Compound, Space group, Functional, Permittivity at 633 nm (ε1), Permittivity at 633 nm (ε2)
niobium osmium boride (Nb₂OsB₂), P4/mnc, DFT-r2SCAN, 5.6, 25
Sr2LaAu2, P4/mbm, DFT-r2SCAN, -6.8, 12
Au₂PdAl intermetallic, Cmcm, DFT-r2SCAN, -9.8, 17
Ca₃Ni₂In₅ intermetallic, P4/mbm, DFT-r2SCAN, -6.5, 19
strontium platinum silver antimonide (Sr₂Pt₃AgSb₄), P4̄m2, DFT-r2SCAN, -3.2, 8.2
Sr₂Au intermetallic, Cmc2₁, DFT-r2SCAN, -8.8, 8.9
tantalum gallium nitride (Ta₁₀Ga₆N), P3̄1m, DFT-r2SCAN, 9.4, 24
HgBi₂ intermetallic, C2/c, r²SCAN+rVV10, -25, 10
Pd₂CuIn intermetallic, Pmmn, DFT-r2SCAN, -6.7, 12
Ca₃Cu₄Zn₄ intermetallic, I4̄3m, DFT-r2SCAN, -11, 8.2
barium gallium arsenide (Ba₄GaAs₄), P4₂/nmc, r²SCAN+rVV10, 8.0, 4.2
Nb₂RhGa intermetallic, Pmmm, DFT-r2SCAN, 0.77, 26
Sr4CaTa3O12, Im-3m, DFT-r2SCAN, 3.1, 0.84
barium palladium silver antimonide (Ba₂Pd₄AgSb₃), P4̄m2, DFT-r2SCAN, -1.4, 11
Zr4C2BiS, P-6m2, DFT-r2SCAN, -2.1, 17
scandium nickel indium germanide (Sc₄Ni₂InGe₄), C2/m, DFT-r2SCAN, 4.1, 20
ScMgAgAu intermetallic, F4̄3m, DFT-r2SCAN, -4.7, 7.6
Ta₆NiGa₂ intermetallic, P6̄2m, DFT-r2SCAN, 3.5, 24
strontium rhodium iridium germanide (Sr₂RhIrGe₂), Ibam, r²SCAN+rVV10, 0.20, 16
Ca₂Rh₂In₃Sn intermetallic, Cm, DFT-r2SCAN, -1.4, 11
Hf₄In₃ intermetallic, P6/mmm, DFT-r2SCAN, 4.0, 20
La2FeCuN, P4/mmm, DFT-r2SCAN, 0.87, 14
MgSn, R-3m, DFT-r2SCAN, 8.7, 21
Ca2NbNi3As4, P-4m2, DFT-r2SCAN, 4.0, 15
Y₂Al₂Ge₂C, I4/mmm, DFT-r2SCAN, 6.3, 26
magnesium ruthenium boride (MgRu₂B₂), P4/mbm, DFT-r2SCAN, 1.1, 19
CaLa₂MgNi intermetallic, P4/mmm, DFT-r2SCAN, -4.1, 18
CoNi2Cu, Pmmm, DFT-r2SCAN, -15, 20
Co₃RuIr₄ intermetallic, P4/mmm, DFT-r2SCAN, -25, 41
Sr2Ag3In4Ga, P-4m2, DFT-r2SCAN, -13, 14
Pd₂AgSn intermetallic, Fm3̄m, DFT-r2SCAN, -5.0, 4.9
calcium gallium germanide (Ca₂Ga₃Ge), Pmm2, DFT-r2SCAN, 21, 16